Relaxed structures from a DFT study of Be on Ga's site next to interstitial F in GaN (P63mc)

They can include metastable forms and reference structures, such as a clean host or a free molecule. Learned potentials proposed many of the starting structures, and made any amorphous part.

A periodic cell (BeFGa149N150), relaxed in r2SCAN:
301
Lattice="15.919 0 0 -7.9595 13.7863 0 0 0 15.5531" pbc="T T T"
Ga 0 1.838 0.008
Ga 3.185 1.837 0.003
Ga 12.736 1.842 0.004
Ga -1.594 4.593 0.002
Ga 1.589 4.594 0.005
Ga -0.005 7.349 0.005
Ga 3.179 7.354 0.002
Ga -1.592 10.107 -0.001
Ga 1.589 10.11 0.003
Ga 4.772 10.113 0.002
Ga -6.366 12.867 0.002
Ga -3.182 12.865 0
Ga 0 12.865 0
Ga 3.183 12.871 0.006
Ga 6.366 12.872 0.007
N 6.366 1.838 1.95
N 9.55 1.83 1.94
N 4.766 4.599 1.95
N 7.94 4.604 1.93
N -3.18 7.354 1.943
N 6.356 7.36 1.949
N 9.534 7.367 1.932
N -4.777 10.111 1.948
N 7.949 10.121 1.949
N -0.004 1.84 1.962
N 3.183 1.838 1.955
N 12.731 1.85 1.959
N -1.601 4.593 1.958
N 1.583 4.595 1.959
N 11.131 4.603 1.953
N -0.011 7.348 1.961
N 3.175 7.355 1.955
N -1.594 10.109 1.953
N 1.586 10.112 1.957
N 4.768 10.117 1.955
N -6.369 12.869 1.955
N -3.184 12.867 1.953
N -0.002 12.866 1.954
N 3.181 12.877 1.961
N 6.361 12.88 1.961
Ga 9.521 3.669 2.544
Ga 1.589 0.921 2.595
Ga 4.774 0.918 2.591
Ga 7.957 0.917 2.588
Ga 11.148 0.93 2.607
Ga 14.319 0.932 2.611
Ga -0.009 3.677 2.607
Ga 3.176 3.676 2.592
Ga 6.355 3.677 2.581
Ga 12.728 3.683 2.605
Ga -1.599 6.423 2.61
Ga 1.584 6.433 2.597
Ga 4.766 6.437 2.59
Ga 7.948 6.44 2.576
Ga 11.131 6.461 2.552
Ga -3.186 9.191 2.589
Ga -0.004 9.187 2.596
Ga 3.178 9.194 2.595
Ga 6.36 9.199 2.59
Ga 9.542 9.205 2.579
Ga -4.777 11.95 2.591
Ga -1.593 11.946 2.591
Ga 1.592 11.951 2.596
Ga 4.772 11.956 2.598
Ga 7.953 11.959 2.592
N 1.594 0.92 4.547
N 4.776 0.917 4.545
N 7.956 0.916 4.543
N 3.174 3.674 4.544
N 6.345 3.675 4.535
N 9.486 3.662 4.489
N 4.763 6.437 4.543
N 7.941 6.442 4.533
N 11.112 6.486 4.5
N -3.189 9.188 4.544
N 3.178 9.195 4.547
N 6.357 9.202 4.543
N 9.535 9.22 4.531
N -1.592 11.944 4.545
N -4.776 11.95 4.544
N 7.95 11.969 4.544
N 11.154 0.943 4.567
N 14.311 0.948 4.566
N -0.015 3.675 4.558
N 12.687 3.714 4.572
N -1.606 6.411 4.571
N 1.582 6.432 4.55
N -0.004 9.184 4.55
N 1.595 11.954 4.551
N 4.771 11.96 4.55
Ga 11.045 4.638 5.014
Ga 0.004 1.838 5.199
Ga 3.184 1.837 5.186
Ga 6.365 1.838 5.18
Ga 9.546 1.84 5.175
Ga 1.583 4.592 5.189
Ga 4.759 4.599 5.179
Ga 7.924 4.603 5.163
Ga -3.195 7.347 5.179
Ga -0.014 7.343 5.196
Ga 3.17 7.356 5.186
Ga 6.349 7.364 5.179
Ga 9.518 7.391 5.161
Ga -4.78 10.114 5.18
Ga -1.595 10.106 5.182
Ga 1.586 10.112 5.188
Ga 4.765 10.122 5.186
Ga 7.943 10.133 5.179
Ga -6.368 12.87 5.185
Ga -3.183 12.866 5.183
Ga -0.002 12.865 5.183
Ga 3.184 12.885 5.195
Ga 6.358 12.889 5.189
Ga 12.734 1.886 5.261
Ga -1.606 4.57 5.267
N 10.676 4.841 6.971
N 0.039 1.812 7.148
N 3.202 1.833 7.14
N 6.379 1.839 7.136
N 9.56 1.834 7.132
N 1.631 4.593 7.139
N 4.774 4.603 7.133
N 7.92 4.616 7.121
N -3.205 7.328 7.136
N -0.023 7.332 7.148
N 3.17 7.358 7.139
N 6.339 7.369 7.132
N 9.464 7.448 7.114
N -4.775 10.108 7.135
N -1.593 10.101 7.135
N 1.585 10.114 7.141
N 4.762 10.123 7.139
N 7.93 10.145 7.132
N -6.356 12.857 7.139
N -3.174 12.863 7.137
N 0.002 12.861 7.136
N 3.191 12.9 7.148
N 6.365 12.878 7.14
N 12.793 1.926 7.213
N -1.515 4.49 7.215
F 12.16 4.549 7.247
Ga 1.618 0.903 7.784
Ga 4.789 0.913 7.777
Ga 7.965 0.903 7.776
Ga 14.347 0.922 7.789
Ga 11.198 0.971 7.792
Ga 0.076 3.644 7.802
Ga 9.427 3.618 7.814
Ga 3.201 3.67 7.782
Ga 6.344 3.676 7.776
Ga -1.606 6.351 7.785
Ga 1.584 6.427 7.78
Ga 4.759 6.44 7.776
Ga 7.924 6.458 7.771
Ga 11.043 6.613 7.788
Ga -3.178 9.182 7.771
Ga -0.004 9.175 7.777
Ga 3.176 9.195 7.778
Ga 6.352 9.207 7.775
Ga 9.516 9.256 7.777
Ga -4.765 11.945 7.777
Ga -1.587 11.939 7.777
Ga 1.603 11.958 7.778
Ga 4.774 11.962 7.78
Ga 7.953 11.97 7.781
Be 13.125 3.454 7.944
N 12.805 3.628 9.644
N 1.614 0.907 9.737
N 4.789 0.914 9.73
N 7.969 0.914 9.728
N 11.156 0.917 9.742
N 14.354 0.903 9.744
N 3.202 3.67 9.735
N 6.379 3.675 9.728
N 9.561 3.665 9.73
N -1.59 6.417 9.736
N 1.596 6.427 9.734
N 4.775 6.432 9.729
N 7.957 6.434 9.722
N 11.138 6.428 9.706
N -3.182 9.18 9.724
N 0.002 9.183 9.73
N 3.184 9.189 9.732
N 6.367 9.193 9.728
N 9.551 9.192 9.73
N -4.766 11.941 9.73
N -1.586 11.94 9.729
N 1.598 11.946 9.731
N 4.782 11.947 9.734
N 7.968 11.945 9.734
N 0.043 3.657 9.754
Ga 11.212 4.557 10.292
Ga 0.022 1.823 10.383
Ga 3.198 1.833 10.374
Ga 6.378 1.835 10.368
Ga 9.565 1.823 10.377
Ga 12.76 1.838 10.363
Ga -1.576 4.566 10.353
Ga 1.612 4.591 10.383
Ga 4.785 4.595 10.372
Ga 7.969 4.599 10.372
Ga -3.176 7.34 10.36
Ga -0.001 7.342 10.367
Ga 9.546 7.35 10.371
Ga 3.182 7.352 10.37
Ga 6.363 7.356 10.366
Ga -4.77 10.104 10.367
Ga -1.589 10.101 10.367
Ga 1.591 10.107 10.369
Ga 4.774 10.111 10.371
Ga 7.958 10.111 10.373
Ga -6.358 12.859 10.374
Ga -3.176 12.862 10.369
Ga 0.006 12.86 10.369
Ga 3.19 12.866 10.37
Ga 6.375 12.861 10.378
N 0.01 1.83 12.335
N 3.191 1.835 12.327
N 6.374 1.836 12.32
N 9.557 1.833 12.324
N 12.744 1.832 12.323
N -1.582 4.587 12.316
N 1.602 4.594 12.334
N 4.782 4.595 12.323
N 7.967 4.595 12.319
N 11.162 4.585 12.271
N -3.182 7.346 12.313
N 0.003 7.349 12.322
N 9.554 7.349 12.318
N 3.184 7.352 12.324
N 6.367 7.353 12.318
N -4.772 10.106 12.319
N -1.59 10.105 12.321
N 1.591 10.108 12.323
N 4.775 10.109 12.324
N 7.96 10.108 12.324
N -6.362 12.862 12.327
N -3.179 12.864 12.322
N 0.003 12.864 12.322
N 3.186 12.864 12.325
N 6.371 12.862 12.331
Ga 9.57 3.678 12.941
Ga 11.149 6.418 12.94
Ga 1.6 0.914 12.968
Ga 4.782 0.915 12.962
Ga 7.964 0.916 12.96
Ga 11.154 0.916 12.959
Ga 14.333 0.916 12.967
Ga 0.007 3.672 12.963
Ga 3.191 3.673 12.967
Ga 6.373 3.673 12.957
Ga 12.745 3.671 12.951
Ga -1.588 6.423 12.952
Ga 1.593 6.432 12.966
Ga 4.775 6.434 12.961
Ga 7.958 6.434 12.954
Ga -3.182 9.184 12.956
Ga 0.001 9.185 12.962
Ga 3.183 9.19 12.963
Ga 6.366 9.191 12.961
Ga 9.554 9.19 12.956
Ga -4.771 11.944 12.961
Ga -1.588 11.943 12.961
Ga 1.595 11.946 12.963
Ga 4.777 11.947 12.966
Ga 7.962 11.947 12.966
N 1.593 0.918 14.921
N 4.777 0.917 14.914
N 7.959 0.916 14.912
N 11.148 0.919 14.913
N 14.327 0.921 14.921
N -0.001 3.675 14.919
N 3.183 3.675 14.919
N 6.364 3.674 14.908
N 9.554 3.678 14.901
N 12.734 3.678 14.909
N -1.592 6.429 14.908
N 1.589 6.433 14.92
N 4.772 6.435 14.913
N 7.953 6.437 14.903
N 11.141 6.431 14.9
N -3.184 9.189 14.909
N -0.001 9.187 14.916
N 3.182 9.191 14.916
N 6.364 9.194 14.913
N 9.549 9.195 14.908
N -4.774 11.947 14.914
N -1.591 11.945 14.914
N 1.593 11.948 14.917
N 4.775 11.951 14.92
N 7.958 11.952 14.918
Ga 6.368 1.837 15.55
Ga 9.554 1.834 15.54
Ga 7.955 4.598 15.532
Ga 11.144 4.595 15.547
Ga -3.181 7.35 15.541
Ga 6.362 7.356 15.549
Ga 9.547 7.356 15.534
Ga -4.775 10.109 15.548
Ga 4.773 4.596 15.551
Ga 7.956 10.114 15.55

A periodic cell (BeFGa149N150, charge -1, net moment 1 μB), relaxed in r2SCAN:
301
Lattice="15.919 0 0 -7.9595 13.7863 0 0 0 15.5531" pbc="T T T"
Ga 0.007 1.831 0.009
Ga 9.542 1.831 0.009
Ga 1.601 4.599 -0.001
Ga 7.948 4.599 -0.001
Ga -3.185 7.365 0
Ga 0.006 7.359 -0.001
Ga 9.542 7.359 -0.001
Ga -4.777 10.111 0
Ga -1.593 10.111 0
Ga 1.591 10.111 0.004
Ga 4.774 10.11 0.002
Ga 7.958 10.111 0.004
Ga -6.368 12.866 0.001
Ga -3.185 12.867 -0.001
Ga -0.003 12.866 0.001
Ga 3.181 12.862 0.014
Ga 6.368 12.862 0.014
N 12.734 1.833 1.934
N -1.585 4.601 1.929
N 1.604 4.603 1.945
N 7.945 4.603 1.945
N 11.133 4.601 1.929
N -3.185 7.364 1.941
N 0.01 7.361 1.946
N 9.539 7.361 1.946
N 0.002 1.829 1.953
N 3.183 1.839 1.951
N 6.366 1.839 1.951
N 9.547 1.829 1.953
N 4.774 4.597 1.95
N 3.185 7.356 1.952
N 6.364 7.356 1.952
N -4.778 10.111 1.953
N -1.592 10.111 1.953
N 1.592 10.114 1.957
N 4.774 10.113 1.956
N 7.956 10.114 1.957
N -6.369 12.866 1.955
N -3.185 12.867 1.953
N -0.002 12.866 1.955
N 3.183 12.867 1.964
N 6.365 12.867 1.964
Ga 12.734 3.678 2.55
Ga 1.592 0.918 2.596
Ga 4.774 0.919 2.593
Ga 7.957 0.918 2.596
Ga 11.148 0.926 2.598
Ga 14.319 0.926 2.598
Ga 0.009 3.675 2.562
Ga 3.184 3.678 2.594
Ga 6.364 3.678 2.594
Ga 9.54 3.675 2.562
Ga -1.591 6.443 2.565
Ga 1.593 6.436 2.593
Ga 4.774 6.435 2.593
Ga 7.956 6.436 2.593
Ga 11.14 6.443 2.565
Ga -3.185 9.192 2.597
Ga 0.001 9.193 2.597
Ga 3.183 9.193 2.595
Ga 6.365 9.193 2.595
Ga 9.548 9.193 2.597
Ga -4.777 11.947 2.595
Ga -1.593 11.947 2.595
Ga 4.774 11.95 2.603
Ga 1.592 11.951 2.601
Ga 7.957 11.951 2.601
N 1.593 0.917 4.546
N 4.774 0.918 4.545
N 7.956 0.917 4.546
N 11.152 0.935 4.55
N 14.316 0.935 4.55
N 0.025 3.666 4.496
N 3.186 3.676 4.545
N 6.363 3.676 4.545
N 9.523 3.666 4.496
N 12.734 3.689 4.475
N 1.591 6.436 4.544
N 4.774 6.435 4.545
N 7.958 6.436 4.544
N -1.59 6.456 4.501
N 11.138 6.456 4.501
N -3.185 9.191 4.547
N 0.002 9.195 4.548
N 3.184 9.194 4.548
N 6.365 9.194 4.548
N 9.546 9.195 4.548
N -4.778 11.947 4.547
N -1.593 11.947 4.547
N 1.596 11.956 4.553
N 4.774 11.954 4.553
N 7.953 11.956 4.553
Ga -1.573 4.602 5.096
Ga 11.122 4.602 5.096
Ga -0.002 1.846 5.177
Ga 3.182 1.838 5.185
Ga 6.367 1.838 5.185
Ga 9.551 1.846 5.177
Ga 12.734 1.889 5.21
Ga 1.587 4.593 5.181
Ga 4.774 4.596 5.186
Ga 7.962 4.593 5.181
Ga -3.185 7.34 5.178
Ga -0.009 7.349 5.188
Ga 9.557 7.349 5.188
Ga 3.18 7.354 5.186
Ga 6.368 7.354 5.186
Ga -4.776 10.106 5.188
Ga -1.594 10.106 5.188
Ga 1.592 10.115 5.189
Ga 4.774 10.117 5.189
Ga 7.957 10.115 5.189
Ga -6.369 12.869 5.189
Ga -3.185 12.866 5.186
Ga -0.002 12.869 5.189
Ga 3.187 12.887 5.194
Ga 6.361 12.887 5.194
N -1.591 4.563 6.978
N 11.139 4.563 6.978
N 0.002 1.837 7.13
N 3.182 1.835 7.138
N 6.366 1.835 7.138
N 9.547 1.837 7.13
N 1.583 4.59 7.134
N 4.774 4.593 7.139
N 7.965 4.59 7.134
N -3.185 7.329 7.132
N -0.015 7.342 7.139
N 9.564 7.342 7.139
N 3.181 7.354 7.138
N 6.368 7.354 7.138
N -4.774 10.104 7.139
N -1.597 10.104 7.139
N 1.591 10.118 7.141
N 4.774 10.121 7.142
N 7.958 10.118 7.141
N -6.367 12.867 7.14
N -3.185 12.864 7.138
N -0.003 12.867 7.14
N 3.193 12.907 7.146
N 6.356 12.907 7.146
N 12.734 2.018 7.167
Be 12.734 3.821 7.385
Ga -0.064 3.689 7.731
Ga 9.613 3.689 7.731
Ga 1.581 0.924 7.774
Ga 4.774 0.918 7.774
Ga 7.968 0.924 7.774
Ga 11.186 0.999 7.765
Ga 14.281 0.999 7.765
Ga 3.172 3.677 7.77
Ga 6.376 3.677 7.77
Ga -1.617 6.338 7.755
Ga 11.166 6.338 7.755
Ga 1.579 6.429 7.768
Ga 4.774 6.433 7.773
Ga 7.97 6.429 7.768
Ga -3.185 9.16 7.771
Ga -0.006 9.177 7.772
Ga 3.182 9.194 7.776
Ga 6.367 9.194 7.776
Ga 9.554 9.177 7.772
Ga -4.778 11.941 7.776
Ga -1.593 11.941 7.776
Ga 1.601 11.966 7.772
Ga 4.774 11.968 7.777
Ga 7.948 11.966 7.772
F 12.734 4.615 8.703
N 1.585 0.92 9.731
N 4.774 0.917 9.729
N 7.964 0.92 9.731
N 11.139 0.898 9.73
N 14.329 0.898 9.73
N -0.029 3.678 9.71
N 3.178 3.674 9.726
N 6.37 3.674 9.726
N 9.578 3.678 9.71
N -1.573 6.423 9.74
N 1.592 6.431 9.726
N 4.774 6.431 9.727
N 7.957 6.431 9.726
N 11.122 6.423 9.74
N -3.185 9.179 9.728
N -0.001 9.19 9.727
N 3.182 9.188 9.73
N 6.366 9.188 9.73
N 9.549 9.19 9.727
N -4.776 11.945 9.73
N -1.594 11.945 9.73
N 1.585 11.941 9.726
N 4.774 11.942 9.733
N 7.964 11.941 9.726
Ga -0.013 1.844 10.364
Ga 3.18 1.837 10.363
Ga 6.369 1.837 10.363
Ga 9.562 1.844 10.364
Ga 1.577 4.589 10.352
Ga 4.774 4.592 10.36
Ga 7.972 4.589 10.352
Ga -3.185 7.328 10.356
Ga 3.181 7.347 10.363
Ga 6.368 7.347 10.363
Ga -0.003 7.352 10.364
Ga 9.552 7.352 10.364
Ga -4.775 10.102 10.362
Ga -1.596 10.102 10.362
Ga 1.588 10.105 10.364
Ga 4.774 10.105 10.368
Ga 7.961 10.105 10.364
Ga -6.369 12.867 10.365
Ga -3.185 12.865 10.366
Ga -0.002 12.867 10.365
Ga 3.173 12.851 10.364
Ga 6.376 12.851 10.364
Ga 12.734 1.697 10.454
N 12.734 3.562 10.484
Ga -1.569 4.607 10.45
Ga 11.118 4.607 10.45
N -0.001 1.838 12.324
N 3.184 1.836 12.318
N 6.365 1.836 12.318
N 9.55 1.838 12.324
N 1.597 4.592 12.313
N 4.774 4.595 12.315
N 7.952 4.592 12.313
N -3.185 7.351 12.322
N 0.007 7.363 12.323
N 3.184 7.352 12.319
N 6.364 7.352 12.319
N 9.542 7.363 12.323
N -4.778 10.111 12.318
N -1.592 10.111 12.318
N 1.592 10.109 12.319
N 4.774 10.107 12.323
N 7.956 10.109 12.319
N -6.369 12.865 12.321
N -3.185 12.866 12.32
N -0.002 12.865 12.321
N 3.177 12.855 12.322
N 6.372 12.855 12.322
N 12.734 1.767 12.419
N -1.545 4.623 12.417
N 11.094 4.623 12.417
Ga 12.734 3.674 12.932
Ga 1.592 0.918 12.956
Ga 4.774 0.918 12.958
Ga 7.956 0.918 12.956
Ga 11.12 0.896 12.992
Ga 14.348 0.896 12.992
Ga 0.019 3.673 12.988
Ga 3.185 3.676 12.952
Ga 6.363 3.676 12.952
Ga 9.529 3.673 12.988
Ga 1.591 6.432 12.953
Ga 4.774 6.432 12.956
Ga 7.958 6.432 12.953
Ga -1.585 6.455 12.984
Ga 11.133 6.455 12.984
Ga -3.185 9.19 12.952
Ga 0.001 9.194 12.958
Ga 3.182 9.189 12.959
Ga 6.367 9.189 12.959
Ga 9.547 9.194 12.958
Ga -4.777 11.946 12.958
Ga -1.594 11.946 12.958
Ga 1.588 11.942 12.962
Ga 4.774 11.946 12.962
Ga 7.961 11.942 12.962
N 1.596 0.915 14.911
N 4.774 0.918 14.912
N 7.953 0.915 14.911
N 11.129 0.908 14.935
N 14.339 0.908 14.935
N 0.015 3.668 14.934
N 3.187 3.675 14.907
N 6.362 3.675 14.907
N 9.534 3.668 14.934
N 12.734 3.673 14.907
N 1.594 6.434 14.907
N 4.774 6.434 14.911
N 7.955 6.435 14.907
N -1.591 6.451 14.931
N 11.139 6.451 14.931
N -3.185 9.2 14.907
N 0.001 9.197 14.912
N 3.183 9.192 14.914
N 6.366 9.192 14.914
N 9.548 9.197 14.912
N -4.777 11.949 14.913
N -1.594 11.949 14.913
N 1.59 11.947 14.917
N 4.774 11.948 14.918
N 7.959 11.947 14.917
Ga 12.734 1.836 15.538
Ga -1.592 4.597 15.532
Ga 11.141 4.597 15.532
Ga 3.184 1.838 15.551
Ga 6.365 1.838 15.551
Ga 4.774 4.595 15.55
Ga 3.183 7.353 15.551
Ga 6.365 7.353 15.551

A periodic cell (BeFGa149N150, charge -2), relaxed in r2SCAN:
301
Lattice="15.919 0 0 -7.9595 13.7863 0 0 0 15.5531" pbc="T T T"
Ga 0.009 1.829 0.008
Ga 9.541 1.829 0.008
Ga 1.59 10.109 0.005
Ga 4.775 10.11 0.001
Ga 7.96 10.109 0.005
Ga -6.367 12.865 0.001
Ga -3.184 12.866 -0.001
Ga -0.002 12.865 0.001
Ga 3.181 12.859 0.018
Ga 6.369 12.859 0.018
N 12.735 1.833 1.914
N -1.585 4.599 1.906
N 1.606 4.603 1.942
N 7.944 4.603 1.942
N 11.136 4.599 1.906
N -3.184 7.365 1.937
N 0.012 7.361 1.944
N 9.538 7.361 1.944
N 0.005 1.827 1.954
N 3.184 1.838 1.951
N 6.366 1.838 1.951
N 9.545 1.827 1.954
N 4.775 4.597 1.95
N 3.186 7.356 1.951
N 6.364 7.356 1.951
N -4.777 10.111 1.953
N -1.592 10.111 1.953
N 1.593 10.113 1.959
N 4.775 10.112 1.956
N 7.957 10.113 1.959
N -6.367 12.865 1.956
N -3.184 12.866 1.954
N -0.002 12.865 1.956
N 3.184 12.864 1.969
N 6.366 12.864 1.969
Ga 0.005 3.676 2.549
Ga 9.546 3.677 2.549
Ga 12.735 3.676 2.531
Ga 1.592 0.918 2.596
Ga 4.775 0.919 2.593
Ga 7.958 0.918 2.596
Ga 11.154 0.93 2.589
Ga 14.315 0.93 2.589
Ga 3.184 3.677 2.592
Ga 6.366 3.677 2.592
Ga -1.591 6.436 2.551
Ga 1.593 6.436 2.591
Ga 4.775 6.434 2.592
Ga 7.958 6.436 2.591
Ga 11.141 6.436 2.551
Ga -3.184 9.189 2.595
Ga 0.001 9.19 2.596
Ga 3.184 9.192 2.596
Ga 6.366 9.192 2.596
Ga 9.549 9.19 2.596
Ga -4.777 11.946 2.595
Ga -1.592 11.946 2.595
Ga 4.775 11.949 2.606
Ga 1.593 11.951 2.603
Ga 7.957 11.951 2.603
N 1.594 0.916 4.545
N 4.775 0.918 4.545
N 7.956 0.916 4.545
N 11.156 0.938 4.545
N 14.314 0.938 4.545
N 0.028 3.665 4.484
N 3.188 3.676 4.543
N 6.362 3.676 4.543
N 9.522 3.665 4.484
N 12.735 3.691 4.461
N 1.592 6.436 4.541
N 4.775 6.436 4.545
N 7.958 6.436 4.541
N -1.588 6.454 4.491
N 11.138 6.454 4.491
N -3.184 9.192 4.544
N 0.003 9.195 4.548
N 3.185 9.195 4.548
N 6.365 9.195 4.548
N 9.547 9.195 4.548
N -4.777 11.947 4.547
N -1.592 11.947 4.547
N 1.597 11.957 4.555
N 4.775 11.955 4.556
N 7.953 11.957 4.555
Ga -1.572 4.599 5.088
Ga 11.122 4.599 5.088
Ga -0.004 1.847 5.173
Ga 3.182 1.839 5.186
Ga 6.368 1.839 5.186
Ga 9.554 1.847 5.173
Ga 12.735 1.898 5.214
Ga 1.585 4.593 5.177
Ga 4.775 4.596 5.186
Ga 7.965 4.593 5.177
Ga -3.184 7.337 5.171
Ga -0.011 7.347 5.186
Ga 9.561 7.347 5.186
Ga 3.18 7.354 5.187
Ga 6.37 7.354 5.187
Ga -4.775 10.105 5.188
Ga -1.594 10.105 5.188
Ga 1.592 10.115 5.191
Ga 4.775 10.118 5.192
Ga 7.958 10.115 5.191
Ga -6.368 12.869 5.19
Ga -3.184 12.866 5.187
Ga -0.001 12.869 5.19
Ga 3.189 12.893 5.195
Ga 6.361 12.893 5.195
N -1.576 4.56 6.966
N 11.126 4.56 6.966
N 0.003 1.836 7.124
N 3.183 1.836 7.137
N 6.367 1.836 7.137
N 9.547 1.836 7.124
N 1.588 4.592 7.128
N 4.775 4.595 7.137
N 7.962 4.592 7.128
N -3.184 7.332 7.121
N -0.015 7.343 7.135
N 9.565 7.343 7.135
N 3.182 7.356 7.138
N 6.368 7.356 7.138
N -4.773 10.105 7.138
N -1.596 10.105 7.138
N 1.592 10.12 7.141
N 4.775 10.123 7.143
N 7.958 10.12 7.141
N -6.366 12.868 7.141
N -3.184 12.865 7.139
N -0.003 12.868 7.141
N 3.194 12.913 7.146
N 6.356 12.913 7.146
N 12.735 2.031 7.17
Be 12.735 3.861 7.406
Ga -0.059 3.687 7.729
Ga 9.609 3.687 7.729
Ga 1.579 0.926 7.776
Ga 4.775 0.919 7.775
Ga 7.971 0.926 7.776
Ga 11.192 1.01 7.776
Ga 14.277 1.01 7.776
Ga 3.173 3.678 7.771
Ga 6.377 3.678 7.771
Ga -1.625 6.331 7.762
Ga 11.175 6.331 7.762
Ga 1.576 6.429 7.768
Ga 4.775 6.434 7.773
Ga 7.974 6.429 7.768
Ga -3.184 9.156 7.769
Ga -0.005 9.175 7.773
Ga 3.182 9.196 7.777
Ga 6.368 9.196 7.777
Ga 9.555 9.175 7.773
Ga -4.778 11.941 7.777
Ga -1.591 11.941 7.777
Ga 1.604 11.97 7.774
Ga 4.775 11.974 7.78
Ga 7.946 11.969 7.774
F 12.735 4.764 8.656
N 1.584 0.922 9.731
N 4.775 0.919 9.729
N 7.966 0.922 9.731
N 11.145 0.907 9.732
N 14.324 0.907 9.732
N -0.026 3.681 9.701
N 3.179 3.676 9.724
N 6.371 3.676 9.724
N 9.576 3.681 9.701
N -1.563 6.44 9.737
N 1.595 6.433 9.725
N 4.775 6.432 9.726
N 7.955 6.433 9.725
N 11.113 6.44 9.737
N -3.184 9.183 9.725
N 0.004 9.196 9.726
N 3.184 9.19 9.73
N 6.366 9.19 9.73
N 9.547 9.196 9.726
N -4.776 11.948 9.73
N -1.593 11.948 9.73
N 1.589 11.945 9.726
N 4.775 11.945 9.734
N 7.962 11.945 9.726
Ga 3.178 1.839 10.362
Ga 6.372 1.839 10.362
Ga -0.022 1.851 10.365
Ga 9.572 1.851 10.365
Ga -1.609 4.595 10.425
Ga 1.569 4.589 10.352
Ga 4.775 4.592 10.359
Ga 7.981 4.589 10.352
Ga 11.159 4.595 10.425
Ga -3.184 7.325 10.353
Ga 3.181 7.348 10.364
Ga 6.369 7.348 10.364
Ga -0.002 7.354 10.367
Ga 9.552 7.354 10.367
Ga -4.775 10.102 10.361
Ga -1.594 10.102 10.361
Ga 1.589 10.11 10.364
Ga 4.775 10.11 10.369
Ga 7.961 10.11 10.364
Ga -6.371 12.87 10.365
Ga -3.184 12.866 10.365
Ga 0.002 12.87 10.365
Ga 3.177 12.864 10.368
Ga 6.373 12.864 10.368
Ga 12.735 1.751 10.482
N 12.735 3.586 10.654
N -0.001 1.833 12.326
N 3.186 1.834 12.318
N 6.364 1.834 12.318
N 9.551 1.833 12.326
N 1.613 4.591 12.311
N 4.775 4.595 12.314
N 7.937 4.591 12.311
N -3.184 7.354 12.32
N 0.017 7.376 12.324
N 3.187 7.352 12.318
N 6.364 7.352 12.318
N 9.533 7.376 12.324
N -4.777 10.112 12.318
N -1.592 10.112 12.318
N 1.592 10.105 12.319
N 4.775 10.103 12.324
N 7.958 10.105 12.319
N 3.166 12.83 12.323
N 6.384 12.83 12.323
N -6.366 12.863 12.321
N -3.184 12.866 12.32
N -0.003 12.863 12.321
N -1.487 4.656 12.413
N 11.037 4.656 12.413
N 12.735 1.656 12.454
Ga 12.735 3.645 12.71
Ga 1.59 6.429 12.949
Ga 7.96 6.429 12.949
Ga -3.184 9.186 12.949
Ga 1.59 0.919 12.954
Ga 4.775 0.917 12.957
Ga 7.96 0.919 12.954
Ga 11.118 0.871 13.004
Ga 14.351 0.871 13.004
Ga 0.024 3.677 12.983
Ga 3.189 3.675 12.951
Ga 6.362 3.675 12.951
Ga 9.526 3.677 12.983
Ga 4.775 6.431 12.954
Ga -1.577 6.455 12.979
Ga 11.127 6.455 12.979
Ga 0.002 9.195 12.958
Ga 3.182 9.187 12.958
Ga 6.368 9.187 12.958
Ga 9.548 9.195 12.958
Ga -4.775 11.946 12.957
Ga -1.594 11.946 12.957
Ga 1.584 11.934 12.963
Ga 4.775 11.946 12.96
Ga 7.966 11.934 12.963
N 12.735 3.667 14.834
N 1.601 0.912 14.911
N 4.775 0.916 14.912
N 7.949 0.912 14.911
N 11.118 0.898 14.948
N 14.351 0.898 14.948
N 0.022 3.662 14.934
N 3.189 3.674 14.907
N 6.361 3.674 14.907
N 9.528 3.662 14.934
N 1.596 6.434 14.906
N 4.775 6.433 14.911
N 7.954 6.434 14.906
N -1.59 6.456 14.93
N 11.14 6.456 14.93
N -3.184 9.202 14.906
N 0.001 9.197 14.914
N 3.183 9.191 14.915
N 6.367 9.191 14.915
N 9.549 9.197 14.914
N -4.775 11.948 14.913
N -1.594 11.948 14.913
N 1.588 11.942 14.92
N 4.775 11.946 14.92
N 7.962 11.942 14.92
Ga 3.184 1.838 15.549
Ga 6.366 1.838 15.549
Ga 12.735 1.851 15.497
Ga -1.611 4.583 15.488
Ga 1.598 4.597 15.548
Ga 4.775 4.594 15.549
Ga 7.952 4.597 15.548
Ga 11.161 4.583 15.488
Ga -3.184 7.362 15.547
Ga 0.004 7.355 15.549
Ga 3.183 7.351 15.55
Ga 6.367 7.351 15.549
Ga 9.546 7.355 15.549
Ga -4.776 10.109 15.551
Ga -1.593 10.109 15.551
